Calculated properties

[detailed balance with unit sticking on RPBE//rev-vdW-DF2] Cu(acac)2 adsorbed on Al/Cu-terminated η2-CuAl(001) (axes b < c < a), acac: acetylacetonate (remark: the same calculation in rev-vdW-DF2 missed its lab check on binding energies): lg(k_des/s⁻¹) at T = 200 °C = -5.7, lg(k_des/s⁻¹) at T = 300 °C = -1.5, lg(k_des/s⁻¹) at T = 400 °C = 1.4
[optB86b-vdW on r2SCAN geometries] NbC [Fm-3m], interstitial Ta (remark: not checked against measurements; it pushes an atom of Nb off its site): solution energy of Ta relative to bulk Ta = 10.06 eV
[transition-state theory on HSE06-D3(BJ)//r2SCAN+rVV10] m-WO3(001) (clean), reaction AlMe3 → AlMe2* + Me* (dissociative adsorption), surface supercell of 1.08 nm² (remark: r2SCAN+rVV10 missed its lab check on barriers; charge probably enters the slab's conduction band, so it's sensitive to the k-mesh and method): common logarithm of the rate constant in s⁻¹ for the adsorbed reactant to cross the barrier at 100 °C = 0.6, common logarithm of the rate constant in s⁻¹ for the adsorbed reactant to cross the barrier at 200 °C = 2.9, common logarithm of the rate constant in s⁻¹ for the adsorbed reactant to cross the barrier at 300 °C = 4.3, common logarithm of the rate constant in s⁻¹ for the adsorbed reactant to cross the barrier at 400 °C = 5.3
[r2SCAN+rVV10] pristine anatase TiO2(001), etch step *OH + *OH → *O + H2O(g) (H2O forming from OH and a neighbouring OH; once the site has reacted with 2 HBr), cell area 1.28 nm² (remark: the reference surface relaxed to a lower form; the saddle covers only a later part of the step; the surface is metastable, as it has a lower form): Bader charge of the reacting H at the TS = 0.64 e
[r2SCAN molecular dynamics] bare amorphous Al2O3, one impact of a neutral 50 eV Ar atom, incident along the normal, on a line that passes 0.83 Å from O 1.5 Å below the top and 1.21 Å from Al 1.9 Å below the top, slab at 0 K, depths below the host's highest atom, negative above it (remark: one trajectory, not a mean; a learned potential made the glass): change in potential energy ΔU at t = 26.5 fs = 16.97 eV, change in potential energy ΔU at t = 36.1 fs = 19.35 eV, change in potential energy ΔU at t = 70.1 fs = 32.42 eV, change in potential energy ΔU at t = 113.7 fs = 30.13 eV, change in potential energy ΔU at t = 217.4 fs = 20.32 eV, change in potential energy ΔU at t = 298.7 fs = 18.71 eV
[HSE06 on r2SCAN geometries] InAlP2 (P-4m2) containing 1.4×10²¹ Sn atoms/cm³ in place of 12.5% of the In atoms, ordered alloy supercell, periodic charge-neutral doping, pristine r2SCAN lattice constants, SOC not included (remark: not checked against measurements): EF − EC (rigid-band approximation, undoped host at the same electron concentration) = 0.415 eV, g(EF) of the undoped host in the rigid-band model at equal electron concentration = 6.9e+21 per eV per cm³
[DD-PBE0 on HSE06 geometries] monoclinic HfO2 [P21/c], Al on Hf's site next to Zr on Hf's site, charge 0, spin 1/2, about C1 symmetry, nucleus: Zr with 7 O at 2.05 to 2.42 Å, part of the defect, 4.75 Å from the atom with the most spin (remark: a lower, rearranged state exists; the isotropic part is numerically unsure by about 3 MHz; the isotropic part lacks core polarization): a_iso(⁹¹Zr) = 0.06 MHz
[r2SCAN] beryllium- and hafnium-codoped wurtzite GaN, with 25% and 25% of cation sites occupied, respectively, no applied stress, one quasirandom Ga24Be12Hf12N48 supercell, lowest-energy route found for polarity inversion of 48 f.u., path unconstrained (remark: not checked against measurements): ferroelectric switching energy barrier = 61.1 meV per formula unit
[r2SCAN] MgZn7Se8 [F-43m], Re_Mg, atomically ordered alloy: closest rhenium–selenium distance, charge state +3 = 2.36 Å, Re displacement from the ideal lattice site, charge state +3 = 0.03 Å, closest rhenium–selenium distance, charge state +2 = 2.39 Å, Re displacement from the ideal lattice site, charge state +2 = 0.02 Å, closest rhenium–selenium distance, charge state +1 = 2.41 Å, Re displacement from the ideal lattice site, charge state +1 = 0.01 Å
[RPBE//r2SCAN+rVV10] fluorinated monoclinic ZrO2(001), with 7.5 bridging F per nm², after replacing 1.9 O per nm² by 2 F each, removal of one surface atom as ZrF4(g), cell area 1.07 nm² (remark: not checked against measurements; a rebuilt layer, which a real surface needn't reach; an upper bound): E_removal (easiest site found, any ligands from the surface) = 1.79 eV
[rev-vdW-DF2] reaction Ru(C2H5)Cp(CO)2* + O* → Ru(C2H5)Cp(CO)* + CO2* on Ru(10-15) precovered with 5.9 O per nm², A = 1.69 nm² (remark: this method missed its lab check on clean surfaces' barriers; the layer rearranges into a higher form than its reference, and a lower one may exist; the barrier may be far too high, as the path may not begin at the reactant's lowest pose; the search may have missed a lower arrangement of the layer; the barrier may be too low, as DFT didn't follow the whole path; DFT didn't follow the whole path): activation energy relative to the separately adsorbed reactants = 1.34 eV
[DD-RSH-CAM] zinc-blende gallium antimonide [F-43m], Pt_Ga (remark: a charge may not be stable; a further charge may be stable): lower limit of the stable charge states = -2 e
[ωB97M-V/SMD//B3LYP-D4 with no outer waters] aqueous [Fe(C2H3O2)3(H2O)3], octahedral, sextet, ligand bound by 3 carboxyl O; ligand, in any protonation state: acetate: WBI_min(Fe–O_carboxyl) = 0.32, largest Wiberg index of the Fe–O bonds to carboxyl donor atoms = 0.34, lowest Fe–OH2 Wiberg bond index = 0.21, highest WBI among the Fe–H2O bonds = 0.23
[r2SCAN+rVV10] α-cristobalite SiO2(101) surface with 4.9 single silanol groups per nm², Cl atom (in C2H5Cl3W; bonded to W; accepting an H bond from O; one of 3 alike) of the adsorbed product of the step O-WCl4* + BEt3 → O-WEtCl3* + BEt2Cl (earlier: WCl5 binds at O-H and loses Cl as HCl), areal coverage of 0.61 per square nanometer (remark: the product may have lower forms): internuclear distance of the chlorine-tungsten bond = 2.34 Å, hydrogen-bond distance to the H of the donor O–H group = 2.09 Å, height z (z = 0 at the top heavy atom of the adsorbate-free surface) = 1.8 Å
[HSE06] interstitial H near the Si(111)/Si3N4 interface, 1.3 Å from interface 2 in a-Si3N4, bonded to 1 N for q = +1 and to 1 N for q = -1 (remark: one site in one model; its rebonding leaves an atom further out short of a bond; the H stays a proton, with its electrons on the stack's own atoms; not converged with the cell's size; this method missed its lab check): thermodynamic charge-state transition energy (0/-1) from the top of the silicon valence band = 0.97 eV, trap level depth Ec − Et for the 0/-1 transition, relative to Ec of silicon = 0.16 eV, Fermi level above the amorphous Si3N4 VBM at which charge states 0 and -1 have equal formation energy = 2.29 eV, conduction band minimum of amorphous Si3N4 minus the (0/-1) charge transition level = 2.16 eV
[transition-state theory on RPBE with PBEsol's prefactor] a single Mn adatom at an A step (with a square microfacet) of Pt(111) (remark: the same calculation in r2SCAN+rVV10 missed its lab check on barriers): Γ_hop per path for step descent at 25 °C = 4.9e+06 s⁻¹, Γ_hop per path for step descent at 100 °C = 6.9e+07 s⁻¹, Γ_hop per path for step descent at 250 °C = 1.4e+09 s⁻¹, Γ_hop per path for step descent at 400 °C = 7.5e+09 s⁻¹
[r2SCAN] sodium chloride (NaCl) [Fm-3m], under (111)[11-2] shear, all other stress components relaxed: strain along the plane normal under 1.4% shear = 0.0 %, strain along the plane normal under 3.5% shear = 0.2 %, strain along the plane normal under 7% shear = 0.6 %, strain along the plane normal under 10.5% shear = 1.3 %, strain along the plane normal under 14% shear = 2.2 %, strain along the plane normal under 17.5% shear = 3.3 %
[HSE06 on r2SCAN geometries] non-crystalline In-Ga oxide of metal composition In:Ga = 1:1, O atom (of a hydroxyl; neighbours Ga at 1.89 Å (which has 4 O), In at 2.16 Å (5 O), In at 2.61 Å (6 O); H at 1.040 Å; 1.04 Å from the defect) at interstitial H (charge +1; as a hydroxyl; nearest metals Ga at 2.4 Å, Ga at 2.7 Å, In at 2.8 Å, In at 2.8 Å and In at 2.8 Å) (remark: such values missed their lab check; a learned potential made the glass): ¹⁷O quadrupolar coupling constant C_Q = 3.65 MHz, ηQ = 0.48
[harmonic transition-state theory on rev-vdW-DF2] the reaction Al(C2H5)2(EtCp)* → Al(C2H5)2* + (EtCp)* on Al-terminated NiAl(100) (remark: this method missed its lab check on barriers; an adsorbate's ring lies on the surface, and has nearly left its metal): log10 of the rate constant of the forward reaction in s⁻¹ at 200 °C = 6.8, log10 of the rate constant of the forward reaction in s⁻¹ at 300 °C = 8.0, log10 of the rate constant of the forward reaction in s⁻¹ at 400 °C = 8.9
[r2SCAN] HZO (HfZrO4) [Pc], (Sc_Hf + V_O) complex, O site, CN = 2 Hf + 2 Zr, ⟨d⟩ = 2.19 Å, M = 1 μB (q = -2) and 0 μB (q = -3), metastable geometry for q = -3 (remark: the pair isn't bound at some charges; one charge would lose its carrier to a band; from an extrapolated curve; such barriers missed their lab check, and real ones can be far lower): Marcus activation energy for electron capture by the defect in charge state -2 = 0.29 eV
[CCSD(T)//ωB97X-D3(BJ)] gas-phase dissociative ionization e⁻ + Ni(EtCp)H → NiH⁺ + EtCp + 2 e⁻ (remark: not checked against measurements): thermochemical threshold Eth(0 K) = 11.74 eV
[LAK with a full core hole on r2SCAN geometries] amorphous In-Zn oxide (In:Zn = 5:1), O atom (neighbours In at 2.11 Å (which has 5 O), In at 2.12 Å (6 O), In at 2.13 Å (4 O); 2.41 Å from the defect) at an O vacancy (charge +2; the missing O was bonded to 4 In; nearest metals In at 2.4 Å, In at 2.4 Å, In at 2.6 Å, In at 2.7 Å and In at 3.6 Å), 1 eV broadening, energy scale calibrated to ZnO's measured peak (remark: such values missed their lab check; a learned potential made the glass): O K-edge XANES onset energy at σ = 0.25 Mb = 531.14 eV, O K-edge XAS centroid (528–548 eV) = 538.12 eV, O K-edge XAS peak position (1st of 3 peaks) = 533.9 eV, O K-edge photoabsorption peak location (no. 2 of 3) = 540.8 eV, oxygen K-edge NEXAFS peak position (3rd peak out of 3) = 546.5 eV
[LDA] antipolar orthorhombic Pbca ZrO2 with a titanium cation fraction of 12.5%, epitaxially strained to the (001) plane of the polar phase at -2% biaxial strain, in its own lowest-energy orientation, single Zr28Ti4O64 SQS (remark: not checked against measurements): ΔE vs. polar Pca21 film = -36.0 meV per formula unit
[B3LYP-D4/C-PCM] first transition state in the aqueous oxidation of the Si-Si bond of Si(OH)3-SiH2CH3 (a cluster model of carbon-doped silicon) by H2O2, 3 further explicit waters, etchant at 1 mol/L, multistep oxidation; at this point: Si-O forms and 3 H transfers: Si–Si distance to the leaving group = 2.365 Å, magnitude of the imaginary vibrational frequency = 598 cm-1, length of the partially formed Si-O bond = 1.864 Å, angle between the incoming and leaving groups at the reaction center = 84 degrees
[r2SCAN on HSE06 geometries] 4H-silicon carbide, (Mg_Si + Ti_Si) complex, 4H polytype, charge 0, spin 1, on the quasi-cubic site of Si and the quasi-cubic site of Si, about C1 symmetry, nucleus: Si with 4 C at 1.84 to 1.88 Å, 3.78 Å from the atom with the most spin (remark: the ground state is unsure; the isotropic part lacks core polarization): isotropic part of the ²⁹Si hyperfine tensor = 12.8 MHz, anisotropic ²⁹Si hyperfine constant b (A∥ = a + 2b) = 0.34 MHz
[r2SCAN on HSE06 geometries] zinc-blende gallium arsenide [F-43m], Ir_Ga, charge 0, spin 1, about Cs symmetry, nucleus: As with 1 Ir at 2.41 Å and 3 Ga at 2.46 to 2.47 Å, 2.41 Å from the atom with the most spin (remark: the ground state is unsure; the isotropic part lacks core polarization; in a test radical the isotropic part was over 25% off the all-electron value): isotropic part of the ⁷⁵As hyperfine interaction = 111 MHz, ⁷⁵As dipolar hyperfine coupling A_dip (A∥ = A_iso + 2A_dip) = 17.8 MHz
[ωB97M-V/SMD//B3LYP-D4] aqueous cleavage of the Si-O bond of Si(OH)-O at a corner of the cube Si8O12, whose other corners bear H (a cluster model of SiO2) by water (helped by H3PO4), 1 M etchant, 3 more waters treated explicitly, associative channel (remark: this method missed its lab check; in ωB97M-V/SMD it lies below a neighboring minimum, so is no barrier from that side): ΔG_TS1 vs. isolated reactants (Si–O bond making plus 2 H transfers, T = 25 °C) = 86.2 kJ/mol
[RPBE on r2SCAN geometries] silver (Ag) [Fm-3m], Ca diffusion via vacancies, substitutional on the Ag site, paired with V_Ag (remark: the same calculation in r2SCAN missed its lab check on differences between solutes): diffusion activation energy at the equilibrium vacancy concentration = 0.96 eV, activation energy for diffusion with a frozen-in vacancy concentration = 0.33 eV
[harmonic transition-state theory on rev-vdW-DF2] the reaction HCHO* → HCO* + H* on Rh(111) precovered with 1.9 (Cp) per nm², 1.57 nm² cell (remark: this method missed its lab check on clean surfaces' barriers): log10 of the rate constant of the forward reaction in s⁻¹ at 200 °C = 13.0, log10 of the rate constant of the forward reaction in s⁻¹ at 300 °C = 13.1, log10 of the rate constant of the forward reaction in s⁻¹ at 400 °C = 13.1, log10(k_rev/s⁻¹) at 300 °C, per site at unit coverages = 7.1
[r2SCAN+rVV10//rev-vdW-DF2] *HCOOH → *HCOO + *H on C6H6*-precovered Mo(321), 1.2 C6H6* nm⁻², A = 1.67 nm² (remark: not checked against measurements): energy of reaction with all species adsorbed separately = -1.48 eV
[HSE06 on r2SCAN geometries] non-crystalline Ga-Zn oxide of metal composition Ga:Zn = 1:1, H atom (neighbours Ga at 1.60 Å (which has 3 O), Zn at 1.77 Å (3 O); nearest O at 2.78 and 2.79 Å) at an O vacancy holding two H (charge +2; as one H on metal and a hydroxyl; the missing O was bonded to 2 Ga and 1 Zn; nearest metals Ga at 1.5 Å, Zn at 2.4 Å, Ga at 2.5 Å, Zn at 3.1 Å and Zn at 3.3 Å) (remark: such values missed their lab check, which had only other elements; a learned potential made the glass): NQCC C_Q for ²H = 0.079 MHz, ηQ = 0.30
[r2SCAN] amorphous In-Ga oxide (In:Ga = 1:5), O atom (bonded to 1 In and 2 Ga; 3.77 Å from the defect) at an O vacancy (charge 0; the missing O was bonded to 1 In and 2 Ga; nearest metals In at 1.4 Å, Ga at 1.5 Å, Ga at 2.5 Å, In at 3.4 Å and Ga at 3.6 Å) (remark: such values missed their lab check; a learned potential made the glass): ¹⁷O quadrupolar coupling constant C_Q = 4.44 MHz, ηQ = 0.05